First-principles data

IrPdNi2Si4 in Pm, monoclinic; PET-OMat-S (machine-learned potential); ΔHf: -0.5 eV per atom
BiSbS3, atomically thin sheet; PET-MAD-S 1.6 (machine-learned potential); mean 2D Young's modulus: 52.57 N/m
Al2AsSb in P-4m2, tetragonal, -3% strain applied along the [100] axis; GGA-PBEsol; mh* (harmonic average over directions): 0.185 m_0; strain energy Es: 7.027 meV/atom; σ_uniaxial (tensile > 0): -2.875 GPa
SnZrF6, atomically thin sheet, both in-plane lattice constants changed by -0.5%; GGA-PBE; ionisation energy: 6.9 eV